DFT results

Formula & Symmetry & Case & experiment & Functional & Result \\
\hline
ordered Mg0.5Zn0.5Ag & Fm-3m & (110)-oriented surface & - & DFT-r2SCAN & adsorption energy of intact H2O (r²SCAN) -0.72 eV \\
Pb2AsTe4 & C2/m & - & - & r2SCAN+rVV10 & average volume per atom 32.5 A^3/atom \\
Ag8Au3 & C2/m & - & - & r2SCAN+rVV10 & average volume per atom 17.0 A^3/atom \\
Sr2SnO4 & Pbam & - & - & DFT-r2SCAN & ΔEf -2.61 eV per atom \\
CaLa8Sc7O24 & P-1 & - & - & DFT-PBEsol & shear modulus μ 70 GPa; Young's modulus E 184 GPa \\
MnNi3Ga & C2/c & - & - & DFT-r2SCAN & shear modulus μ 60 GPa; Young's modulus E 163 GPa \\
KCd(CO3)F & P-6c2 & - & - & r2SCAN+rVV10 & mass density 3.86 g/cc; energy relative to the most stable decomposition products -14 meV/atom; cohesive energy Ec 4.74 eV per atom \\
ordered SnSe0.75S0.25 & R3m & (21-31)-oriented surface & - & DFT-r2SCAN & surface energy γ 0.16 J m-2 \\
PtAs & P-3m1 & (0001) surface & - & DFT-PBEsol & surface energy γ 0.54 J m-2 \\
Ba4Ta2O9 & P321 & - & - & the study of doping limits (r2SCAN, against HSE06's band edges) & depth of the n-type pinning level below the bottom of the conduction band 0.25 eV \\
Fe8Al & I4/mmm & - & - & DFT-r2SCAN & minimum anti-site pair energy -0.45 eV \\
Sr2LaSbO6 & P21/c & - & Sr2LaSbO6 (cubic, Fm-3m): density = 5.91 g/cm³ & DFT-HSE06 & calculated Eg (direct) 5.79 eV; calculated Eg (with SOC) 5.58 eV; mass density 5.89 g/cc; energy relative to the most stable decomposition products -6 meV/atom \\
Sb5Se5S2 & C2/m & - & - & DFT-r2SCAN & ΔEf -0.20 eV per atom \\
CaRh2O4 & Pnma & (302)-oriented surface & - & r2SCAN+rVV10 & surface energy γ 2.12 J m-2 \\
Sc4SbS3 & P63/mmc & (10-11)-oriented surface & - & r2SCAN+rVV10 & surface energy γ 1.15 J m-2 \\
LuIn7Ga24O48 & Cm & - & - & B3LYP & average volume per atom 12.2 A^3/atom \\